- gas-phase dissociation TaCl4(Me-amd)⁺ → TaCl4⁺ + Me-amd, Me-amd: N,N'-dimethylacetamidinato: ωB97M-V//ωB97X-D3(BJ) (remark: not checked against measurements) dissociation energy at 0 K 2.98 eV
- gas-phase dissociation ZnMe(dmae)⁺ (rearranged) → ZnMe + dmae⁺ (rearranged), dmae: 2-dimethylaminoethoxo: ωB97M-V//ωB97X-D3(BJ) (remark: not checked against measurements) dissociation energy at 0 K 1.21 eV
- gas-phase dissociation W(CO)4(NMe3)⁻ → W(CO)3(NMe3)⁻ + CO: ωB97M-V//ωB97X-D3(BJ) (remark: not checked against measurements) dissociation energy at 0 K 2.10 eV
- gas-phase dissociation BMe3(SMe2)⁺ → BMe3 + Me2S⁺: ωB97M-V//ωB97X-D3(BJ) (remark: not checked against measurements) dissociation energy at 0 K 0.41 eV
- gas-phase dissociation ZrCl3(dmae)⁻ → ZrCl3 + dmae⁻, dmae: 2-dimethylaminoethoxo: ωB97M-V//ωB97X-D3(BJ) (remark: not checked against measurements) dissociation energy at 0 K 4.75 eV
- gas-phase dissociation ScEt2(NH2)⁺ → ScEt(NH2) + C2H5⁺: ωB97M-V//ωB97X-D3(BJ) (remark: not checked against measurements) dissociation energy at 0 K 3.60 eV
- gas-phase dissociation SbCl2(NEtMe)⁻ → SbCl(NEtMe) + Cl⁻: ωB97M-V//ωB97X-D3(BJ) (remark: not checked against measurements) dissociation energy at 0 K 1.39 eV
- gas-phase dissociation MnCp(CO)2(OH2)⁻ (in loosely held pieces) → Mn(CO)2(OH2)⁻ (as loosely held pieces) + Cp: ωB97M-V//ωB97X-D3(BJ) (remark: not checked against measurements; the double hybrid and the other functionals disagree; a ground state's spin is unsure; spin-contaminated) dissociation energy at 0 K 4.23 eV
- gas-phase dissociation La(iPr-fmd)3⁺ → La(iPr-fmd)2 + iPr-fmd⁺ (rearranged), iPr-fmd: N,N'-diisopropylformamidinato: ωB97M-V//ωB97X-D3(BJ) (remark: not checked against measurements) dissociation energy at 0 K 3.98 eV
- the gas-phase dissociation PdCpH⁺ (rearranged) → PdCp⁺ + H: ωB97M-V//ωB97X-D3(BJ) (remark: not checked against measurements) dissociation energy at 0 K 2.99 eV
- gas-phase dissociation Ti(CH2Ph)Cl3⁺ → Ti(CH2Ph)Cl2 + Cl⁺: ωB97M-V//ωB97X-D3(BJ) (remark: not checked against measurements) dissociation energy at 0 K 8.50 eV
- gas-phase dissociation Cu(Me-amd)2⁺ → Cu(Me-amd)⁺ + Me-amd, Me-amd: N,N'-dimethylacetamidinato: ωB97M-V//ωB97X-D3(BJ) (remark: not checked against measurements; a ground state's spin is unsure) dissociation energy at 0 K 2.77 eV
- the gas-phase dissociation Sc(iPr)Cl2⁺ (rearranged) → Sc(iPr)Cl⁺ + Cl: ωB97M-V//ωB97X-D3(BJ) (remark: not checked against measurements) dissociation energy at 0 K 3.15 eV
- gas-phase dissociation MnCp(C2H4)(CO)2⁻ (in loosely held pieces) → Mn(C2H4)(CO)2⁻ + Cp: ωB97M-V//ωB97X-D3(BJ) (remark: not checked against measurements; the double hybrid and the other functionals disagree; spin-contaminated) dissociation energy at 0 K 2.78 eV
- gas-phase dissociation MnCp(CO)2(PH3)⁺ → MnCp(CO)(PH3)⁺ + CO: ωB97M-V//ωB97X-D3(BJ) (remark: not checked against measurements; far from the other functionals; the double hybrid and the other functionals disagree; a ground state's spin is unsure) dissociation energy at 0 K 0.85 eV
- NiPr2⁻ loss from VCl3(NiPr2)⁻ to form VCl3 in the gas phase: ωB97M-V//ωB97X-D3(BJ) (remark: not checked against measurements) dissociation energy at 0 K 4.98 eV
- gas-phase dissociation MnCp(CO)(NH3)⁻ (in loosely held pieces) → MnCp(CO)⁻ + NH3: ωB97M-V//ωB97X-D3(BJ) (remark: not checked against measurements; spin-contaminated) dissociation energy at 0 K 0.28 eV
- gas-phase dissociation TiPh(OMe)3⁻ → TiPh(OMe)2⁻ + OCH3: ωB97M-V//ωB97X-D3(BJ) (remark: not checked against measurements) dissociation energy at 0 K 4.36 eV